Calculated properties

DFT-r2SCAN run on ScMgInSn (space group Pmmm) finished: shear modulus G = 28.9 GPa, Young modulus = 75.4 GPa, negative ratio of transverse to axial strain = 0.30, D_calc = 5.67 g/cc, bulk modulus (K) = 63.0 GPa, elastic anisotropy (universal index) = 0.16
r²SCAN+U run on VO(H2PO4)2 (space group P4/ncc) finished: shear modulus G = 33.5 GPa, Young modulus = 82.1 GPa, negative ratio of transverse to axial strain = 0.22, D_calc = 2.74 g/cc, bulk modulus (K) = 45.9 GPa, elastic anisotropy (universal index) = 1.4
DFT-r2SCAN run on Ca4N2S (space group Cmcm) finished: shear modulus G = 41.3 GPa, Young modulus = 104 GPa, negative ratio of transverse to axial strain = 0.26, D_calc = 2.76 g/cc, bulk modulus (K) = 71.5 GPa, elastic anisotropy (universal index) = 0.26
DFT-r2SCAN run on Sc3TiFe8 (space group R3m) finished: shear modulus G = 79.3 GPa, Young modulus = 199 GPa, negative ratio of transverse to axial strain = 0.26, D_calc = 6.11 g/cc, bulk modulus (K) = 136 GPa, elastic anisotropy (universal index) = 0.10
DFT-r2SCAN run on Na2PtH4 (space group I4/mmm) finished: shear modulus G = 14.2 GPa, Young modulus = 36.0 GPa, negative ratio of transverse to axial strain = 0.27, D_calc = 4.53 g/cc, bulk modulus (K) = 25.9 GPa, elastic anisotropy (universal index) = 0.54
r²SCAN+rVV10 run on CsK2Au3Bi2 (space group R-3m) finished: shear modulus G = 11.7 GPa, Young modulus = 30.0 GPa, negative ratio of transverse to axial strain = 0.28, D_calc = 7.94 g/cc, bulk modulus (K) = 22.5 GPa, elastic anisotropy (universal index) = 0.54
r²SCAN+U run on BaVO3 (space group Cm) finished: shear modulus G = 56.7 GPa, Young modulus = 146 GPa, negative ratio of transverse to axial strain = 0.29, D_calc = 5.88 g/cc, bulk modulus (K) = 116 GPa, elastic anisotropy (universal index) = 0.68
DFT-r2SCAN run on SrMg2Ga2 (space group I4/mmm) finished: shear modulus G = 31.3 GPa, Young modulus = 76.2 GPa, negative ratio of transverse to axial strain = 0.22, D_calc = 3.81 g/cc, bulk modulus (K) = 44.7 GPa, elastic anisotropy (universal index) = 0.16